Simulation summary

formula  space group  functional  result
AlFe₃  Immm, No. 71  r2SCAN  number of 3d electrons per iron atom in filled states 6.8; centre of gravity of the occupied Fe 3d states with respect to the Fermi energy -2.54 eV; number of 3p electrons per aluminum atom in filled states 2.7; centre of gravity of the occupied Al 3p states with respect to the Fermi energy -3.81 eV
In₃Pt₄Ba₂  Cmce, No. 64  r2SCAN  C_abs/V of a small sphere in water (400–700 nm) 20 μm²/μm³; C_abs/V of a small sphere in water (700–1350 nm) 5.8 μm²/μm³